DFT results

the cubic CdSe (110)/cubic PbSe (110) interface was studied in r2SCAN+rVV10, where its W_sep equals 0.792 J/m^2, its smallest cross-interface atomic separation equals 2.68 Å and its interfacial dipole energy equals 0.473 eV.

Nb/BeTe (001) was studied in r2SCAN with HSE06 band edges (remark: this method failed a lab check: a barrier's change between two contacts on one III–V crystal; this method failed a lab check: a barrier's change between two nitrides or other such compounds on Si or Ge), where its Schottky barrier Φn equals 1.90 eV and its Schottky barrier Φp equals 0.505 eV.